H-Ge(100) surface (2×1, 1 H on each dimer atom), etch step (*Ge)GeF3 + HF(g) → *GeH + GeF4(g) (HF breaking the last Ge-Ge back bond; once the site has reacted with 2 HF), 1.28 nm² slab model by rev-vdW-DF2//r2SCAN+rVV10 (remark: not checked against measurements) → adsorption energy before reaction (negative if bound) -0.39 eV